First-principles data

| Formula | Symmetry | Functional | Density of states at the Fermi energy [per eV per atom] |
|---|---|---|---|
| HfPdZn | P4/mmm, no. 123 | r²SCAN | 0.29 |